non-crystalline HfO2 layer over a non-crystalline In2O3 underlayer, added F atom (bonded to 1 In at 2.21 Å and 2 Hf at 2.28 to 2.35 Å; 2.3 Å into the amorphous HfO2 from the interface) at an O vacancy with added F (charge +1; 2.3 Å into the amorphous HfO2 from the interface) in a stack by HSE06 (remark: one small model of the interface) -> q_F (IAO, ground state) -0.52 e
fluorinated α-Al2O3(0001) with 10.2×10¹⁴ F/cm², ligand transfer F* + GaCl3 → Cl* + GaFCl2, which hands Cl to a top Al atom (originally bonded to 2 O and 2 F), 1.37 nm² slab cell by transition-state theory on HSE06-D3(BJ)//r2SCAN+rVV10 (remark: r2SCAN+rVV10 missed its lab check on barriers; a higher saddle may lie on the way; the products lie above the transition state; the starting site has a lower form) -> log10 of the unimolecular rate constant in s⁻¹ at 150 °C, adsorbed state to transition state 6.2, log10 of the unimolecular rate constant in s⁻¹ at 250 °C, adsorbed state to transition state 7.4, log10 of the unimolecular rate constant in s⁻¹ at 350 °C, adsorbed state to transition state 8.2
Hf1 O4 Zr1 (Pc), vacancy–H complex (v_O–H_i), O site, CN = 2 Hf + 1 Zr, ⟨d⟩ = 2.11 Å, M = 0 μB (q = +3) and 1 μB (q = +2) by HSE06 + one-dimensional multiphonon theory (remark: one charge is never the lowest (negative U); the pair isn't bound at some charges; from an extrapolated curve; near or past the s-wave limit, so it only shows fast capture; such values missed their lab check badly, and real capture can be far faster) -> electron capture cross section by direct multiphonon emission at 300 K for the defect in charge state +3 1.6e-14 cm², electron capture cross section by direct multiphonon emission at 150 K for the defect in charge state +3 1.3e-14 cm², electron capture cross section by direct multiphonon emission at 450 K for the defect in charge state +3 2.2e-14 cm², Cn (300 K, direct multiphonon capture, defect charge q = +3 before capture) 1.4e-07 cm³/s, apparent activation energy for thermally activated electron capture, from σn(T) near 300 K, capture at charge +3 0.02 eV
V_O near the a-SiO2/β-Ga2O3(-201) interface, 1.7 Å into the β-Ga2O3 from interface 1, total charge 0, reaction: the O vacancy + H2 → 2 H on its cations by RPBE (remark: one path at one site in one model; the start was held apart, and is no minimum; not checked against measurements) -> forward barrier height 1.00 eV, energy difference between final and initial states, E_f − Ei -0.64 eV
3/4-ML Cl-covered GaN(0001) (ML = one Cl per top Ga), top Ga atom (originally bonded to 3 N and 2 Cl) carrying 1 Br (the surface has 1 Cl fewer), 1.05 nm² slab cell by r2SCAN+rVV10 (remark: the polar slab has an unscreened field) -> QTAIM charge of the Ga atom 1.63 e, outward displacement of the Ga atom -0.04 angstrom, shortest Ga–surface bond length 1.94 angstrom, no. of Ga-surface bonds left 3
Se2 W1, recoiling W atom, 2H, PKA with 6 Se neighbours, 150 atoms, T = 0 K, r2SCAN+rVV10 lattice, ≈3° from the reverse of one bond vector, 42° from the closest bond vector, θc = 47°, passing 1.4 Å from the Se atom 3.9 Å ahead, one run with E_PKA = 24.8 eV by r2SCAN (remark: not checked against measurements; run without spin, though a magnetic state lies lower) -> total formation energy of the relaxed residual defects 9.78 eV
amorphous multicomponent oxide with In, Ga and Zn cations in a mole ratio of 3:1:2, In atom (bonded to 6 O; 3.44 Å from the defect) at interstitial H (charge +1; as a hydroxyl; nearest metals Ga at 2.3 Å, In at 2.7 Å, In at 2.7 Å, In at 2.9 Å and In at 2.9 Å) by r2SCAN (remark: such values missed their lab check, which had only other elements; a learned potential made the glass; includes a lasting rearrangement of the glass) -> ¹¹⁵In NMR quadrupolar coupling parameter C_Q -186 MHz, asymmetry parameter of the nuclear quadrupole interaction 0.37
vitreous SrTiO3, reaction Ti-O + H2 → Ti-H + H-O of one molecule with one Ti-O bond, min. found across such bonds by rev-vdW-DF2 on r2SCAN+rVV10 geometries (remark: barely checked against measurements; a learned potential made the glass; probably about 0.2 eV too low, to judge by coupled cluster on molecules; the search is unsure in glasses with a metal; reducing the cations instead may be far more favourable; the attacked bond doesn't fully break) -> TS energy (relative to the isolated molecule and bare glass) 0.85 eV
reduced-density amorphous InGaZnO4 (ρ = 5.24 g cm⁻³), nearest metal to an H on metal at an O vacancy holding two H (charge 0) by LAK on r2SCAN geometries (remark: such values missed their lab check; a learned potential made the glass; most sites include a lasting rearrangement of the glass) -> average magnitude of C_Q(⁶⁷Zn) over 6 such Zn sites 24.8 MHz, minimum magnitude of the ⁶⁷Zn quadrupolar coupling constant C_Q over 6 sites where that atom is Zn 15.4 MHz, maximum magnitude of the ⁶⁷Zn quadrupolar coupling constant C_Q over 6 sites where that atom is Zn 34.5 MHz, ⁶⁷Zn C_Q magnitude std. dev. (1σ, 6 Zn sites) 7.9 MHz
single Zr adatom at an A step (with a square microfacet) of Co(0001) by transition-state theory on RPBE (remark: the same calculation in r2SCAN+rVV10 missed its lab check on barriers) -> hopping rate per path for step descent at 25 °C 4.2 s⁻¹, hopping rate per path for step descent at 100 °C 860 s⁻¹, hopping rate per path for step descent at 250 °C 370000 s⁻¹, hopping rate per path for step descent at 400 °C 1.1e+07 s⁻¹
Si2 Ta1 (P6_222), C40-type, [2-1-10] tensile loading, transverse and shear stresses relaxed by r2SCAN -> ε_trans (⊥ load, ⊥ [0001]) at ε_axial = +1% -0.1 %, ε_trans (⊥ load, ⊥ [0001]) at ε_axial = +2.5% -0.3 %, ε_trans (⊥ load, ⊥ [0001]) at ε_axial = +5% -0.6 %, ε_trans (⊥ load, ⊥ [0001]) at ε_axial = +7.5% -0.9 %, ε_trans (⊥ load, ⊥ [0001]) at ε_axial = +10% -1.2 %, ε_trans (⊥ load, ⊥ [0001]) at ε_axial = +12.5% -1.3 %
amorphous multicomponent oxide with In, Ga and Zn cations in a mole ratio of 2:1:3, O atom (bonded to 1 In, 1 Ga and 1 Zn; 3.31 Å from the defect) at an O vacancy (charge 0; the missing O was bonded to 1 Ga and 2 Zn; nearest metals Ga at 1.4 Å, Zn at 1.5 Å, Zn at 2.1 Å, Zn at 3.1 Å and In at 3.5 Å) by HSE06 on r2SCAN geometries (remark: such values missed their lab check; a learned potential made the glass) -> ¹⁷O QCC (C_Q) 3.32 MHz
wurtzite AlN (P63mc), B on Al's site next to B on Al's site, charge -1, spin 1/2, about C1 symmetry, nucleus: Al with 4 N at 1.88 to 1.93 Å, 2.47 Å from the atom with the most spin by HSE06 (remark: this charge is never the stable one; the isotropic part lacks core polarization) -> smallest-magnitude principal value of the ²⁷Al hyperfine tensor 1.01 MHz, ²⁷Al principal hyperfine constant Aii (middle in magnitude) -16.4 MHz, ²⁷Al principal hyperfine constant Aii (largest in magnitude) -16.7 MHz
CdTe (space group F-43m) doped with 4.5×10²⁰ cm⁻³ Cl occupying 3.12% of the Te sublattice, regular array of uncharged dopant atoms, r2SCAN+rVV10-optimized cell of the undoped host, spin-orbit effects omitted by r2SCAN (remark: not checked against measurements) -> εF − εc for rigid undoped-host bands at matched electron concentration 1.003 eV, density of states at EF with the host bands unperturbed and EF shifted to give the same electron concentration 1.9e+21 per eV per cm³
hydroxylated monoclinic ZrO2(-111) surface bearing 4.5 bridging OH per nm², reaction O-AlMe(OiPr)* + H2O → O-Al(OH)(OiPr)* + CH4 (co-reactant's ligand exchange; following O-H* + AlMe2(OiPr) → O-AlMe(OiPr)* + CH4; the grafted Al is bonded to two O of the surface), A_cell = 1.33 nm² by r2SCAN+rVV10 (remark: includes a rearrangement of the surface) -> ZPE(adsorbed pre-reaction complex) − ZPE(separated reactants) 0.10 eV
V_Ga near the SiO2/(1-100)-oriented GaN interface, d = 6.3 Å from interface 1 into GaN, NN: 4 N by HSE06 (remark: one site in one model; the defect moves or rebonds away from this site; this method missed its lab check) -> defect effective U parameter centered on charge state +3 0.91 eV
bare 4H-SiC(11-20), surface Si atom (bonded to 3 C, and to O of the adsorbate; level with the adsorbate-free surface's top heavy atom; one of 2 alike) beside reacted acetylacetone (enol) (split into C5H7O2 (on C and Si) and H (on C)), coverage 0.93 per nm² by r2SCAN on r2SCAN+rVV10 geometries (remark: other products may be lower) -> Bader charge on Si in the ground state 2.90 e, Bader charge on Si in the core-hole state, including the charge of the hole 2.25 e, range of initial-state Si 2p3/2 core-level shifts among like atoms (max − min) 0.23 eV
Al7 B1 N8 (Cm), K-for-B substitution (KB), ordered alloy, chemical potentials referenced to the elemental phases by rev-vdW-DF2 with HSE06 band edges (remark: not converged with the cell's size; not checked against measurements) -> formation energy ΔEf with the Fermi level at the center of the bandgap 3.33 eV, defect charge state q (EF at midgap) -2 e
polar orthorhombic (Pca21) HfO2 with Gd on 6.25% of the cation sites and compensating vacancies on 1.56% of the O sites, (001) film at +3% biaxial strain, one quasi-random Hf30Gd2O63 cell, uniform polarization reversal through the tetragonal structure by r2SCAN+rVV10 (remark: not checked against measurements) -> ΔE between final and initial polarization states, E_final − E_initial, with dopants kept on their original sites 20.2 meV per formula unit, spontaneous polarization Ps (half the switched charge along c) 37.0 μC cm⁻²
alpha-quartz SiO2, Hf–P complex (HfSi–PSi), charge 0, spin 1/2, about C1 symmetry, nucleus: Hf with 5 O at 1.91 to 2.82 Å, part of the defect, 3.17 Å from the atom with the most spin by HSE06 (remark: this charge is never the stable one; the isotropic part lacks core polarization) -> isotropic hyperfine coupling constant of ¹⁷⁷Hf 3.16 MHz, ¹⁷⁷Hf anisotropic hyperfine parameter b (A∥ = a + 2b) 0.22 MHz
amorphous In-Zn oxide (In:Zn = 1:5), O atom (bonded to 3 In and 1 Zn; 2.74 Å from the defect) at an O vacancy with one H 2.6 Å away (charge +1; as H on metal; the missing O was bonded to 1 In and 3 Zn; the metals nearest to the vacant site are Zn at 2.4 Å, Zn at 2.6 Å, Zn at 2.7 Å, In at 2.9 Å and Zn at 3.1 Å) by HSE06 on r2SCAN geometries (remark: such values missed their lab check; a learned potential made the glass; includes a lasting rearrangement of the glass) -> ¹⁷O QCC (C_Q) -2.60 MHz
HI adsorbed on Mo(110) precovered with 2.9 (CH3)3CN per nm², 1.75 nm² cell by rev-vdW-DF2 -> shortest I–Mo bond length between adsorbate and surface 2.84 angstrom, r(I–H) within the adsorbate 1.81 angstrom
amorphous ternary oxide containing indium and zinc in a mole ratio of 2 to 1, O atom (neighbours In at 2.08 Å (which has 5 O), In at 2.15 Å (6 O), In at 2.19 Å (6 O), In at 2.23 Å (6 O)), quenched sample no. 4, free of defects, convolved with a 1 eV broadening function, energies calibrated on the observed peak of ZnO by r2SCAN with a full core hole (remark: not checked against measurements; a learned potential made the glass) -> peak absorption cross section at the oxygen K edge (1st peak out of 2) 1.13 Mb, O K-edge XAS peak cross-section (peak 2 of 2) 0.74 Mb
amorphous ternary oxide containing indium and gallium in a mole ratio of 2 to 1, In atom (bonded to 5 O; 3.86 Å from the defect) at an O vacancy (charge 0; the missing O was bonded to 2 In and 1 Ga; nearest metals In at 1.9 Å, In at 2.1 Å, Ga at 2.2 Å, In at 3.6 Å and In at 3.6 Å) by HSE06 on r2SCAN geometries (remark: such values missed their lab check, which had only other elements; a learned potential made the glass; it may ionize in a larger cell) -> ¹¹⁵In NMR quadrupolar coupling parameter C_Q -192 MHz
Ge (Fd-3m), N on Ge's site at the 90° Shockley partial, Burgers vector 1/6⟨112⟩, line along ⟨110⟩, glide plane (111), core structure: glide set, with the double-period reconstruction, one defect per 16.1 Å of line by r2SCAN -> shortest bond length of N at the dislocation core in the -1 charge state 1.89 angstrom, Löwdin Q(N), core site, charge state -1 -0.77 e, lowest-energy site to core center distance (q = -1) 4.5 angstrom, ΔV/V (Voronoi) of its most favorable site in the clean core (q = -1) -4.9 %
adsorbate-free (100) surface of Si0.5Ge0.5 with p(2×2)-ordered tilted dimers, surface Si atom (bonded to 2 Si and Ge, and to N of the adsorbate; 0.6 Å below the adsorbate-free surface's top heavy atom) beside intact adsorbed HNMe2, at a coverage of 0.82/nm² by r2SCAN+rVV10 (remark: one random arrangement of the alloy) -> lower end of the Si–Si bond-length range 2.36 angstrom, longest Si–Si bond length 2.37 angstrom, bond length d(Si-Ge) 2.50 angstrom, d(Si–N_ads) 1.95 angstrom
Al2 Au1 (Fm-3m), Ga-for-Au substitution (GaAu) by RPBE on r2SCAN geometries (remark: not checked against measurements) -> Ga impurity formation energy, referenced to bulk Ga and bulk Au 1.45 eV
I-adsorbed Ru(10-10) (θ = 4.4 I/nm², initially adsorbate-free surface), 0.92 nm² slab cell by rev-vdW-DF2//r2SCAN+rVV10 (remark: r2SCAN+rVV10 missed its lab check on level shifts; r2SCAN+rVV10's magnetism here may be an artefact) -> WF 4.79 eV, work function change relative to the unmodified surface -0.22 eV
gaseous TiOBr, name: bromooxotitanium by binary-encounter-Bethe (BEB) theory on Hartree-Fock orbitals with an ωB97M-V threshold (remark: not checked against measurements; its ionization threshold is unsure) -> 10 eV total electron ionisation (EI) cross-section 0.0548 Å², 12 eV total electron ionisation (EI) cross-section 0.435 Å²
otherwise clean InP(111)A-(2×2), reaction AsH2C(CH3)3(g) + CH3* → AsHC(CH3)3* + CH4(g) (exchange with a surface group; the molecule's H atom bonds to the surface group's C atom, and the rest of the molecule stays on the surface) at a surface In atom, H bonded to a neighbouring P, A = 1.80 nm² per cell by RPBE//r2SCAN+rVV10 (remark: not checked against measurements) -> precursor-state adsorption energy before reaction (negative = bound) -0.02 eV, reaction energy ΔE, separated reactants → separated products -0.83 eV, reaction energy from separated reactants to adsorbed products, before desorption -0.71 eV, ΔE_des of the gaseous product -0.12 eV
amorphous ternary oxide containing indium and zinc in a mole ratio of 5 to 1, O atom (neighbours In at 2.14 Å (which has 6 O), In at 2.14 Å (5 O), Zn at 2.15 Å (5 O), In at 2.25 Å (6 O)), pristine structure from quench run 6 by LAK ΔSCF on r2SCAN geometries (remark: not checked against measurements; a learned potential made the glass) -> ΔBE(O 1s) relative to the O mean in the defect-free film 0.00 eV
the reaction RuCl2(CO)3* → RuCl(CO)3* + Cl* on Ru/Si-terminated CsCl-type RuSi(110) precovered with 6.2 CH3 per nm², 0.97 nm² cell by r2SCAN+rVV10//rev-vdW-DF2 (remark: the same calculation in rev-vdW-DF2 missed its lab check on clean surfaces' barriers; the surface itself rearranges; the layer rearranges into a higher form than its reference, and a lower one may exist; an adsorbed state may be short-lived; the barrier may be too high, as the path starts above the reactants' lowest state; the saddle has no imaginary mode on a rigid slab) -> activation barrier relative to the adsorbed reactant 0.56 eV